Calculated properties

Compound; Symmetry; Method; Result
MgFe6Ge6; P6/mmm; r2SCAN + spin-orbit coupling; "magnetic anisotropy constant K -0.56 MJ/m³; E_MAE -0.10 meV per magnetic atom"
hexagonal Y2Fe6Ge3; P-62m; r2SCAN + spin-orbit coupling; "magnetic anisotropy constant K 0.54 MJ/m³; E_MAE 0.099 meV per magnetic atom"
monoclinic Ni5Rh5Pt2; C2/m; r2SCAN + spin-orbit coupling; "magnetic anisotropy constant K 1.46 MJ/m³; E_MAE 0.14 meV per magnetic atom; anisotropy field Ba 5.0 T; magnetic hardness parameter √(K/(μ₀M_s²)) 1.84; theoretical (BH)_max 108 kJ/m³"
monoclinic VAu; C2/m; r2SCAN + spin-orbit coupling; "magnetic anisotropy constant K 0.54 MJ/m³; E_MAE 0.11 meV per magnetic atom"